Within PBEsol, Ti₃Ta₂Al₁₁ (P4mm) (+3.6% strain along [100], no Poisson relaxation) is found to have an average DOS within approximately ±0.4 eV of the Fermi level of 0.436 states/eV per atom, an E_strain of 12.46 meV atom⁻¹ and a σ (uniaxial, tension positive) of 6.967 GPa.